Calculated properties

| compound | case | theory | remark | result |
|---|---|---|---|---|
| unimolecular gas-phase decomposition of YO(OH) to YO + OH | - | B2GP-PLYP-D3(BJ)//ωB97X-D3(BJ) | not checked against measurements | bond dissociation energy (BDE) at 0 K 4.54 eV |
| gaseous SF2Cl | name: chlorodifluorosulfur | CCSD(T)//ωB97X-D3(BJ) | not checked against measurements | vertical ionization potential 10.16 eV; vertical first electron affinity 2.36 eV; anion vertical detachment energy 4.08 eV |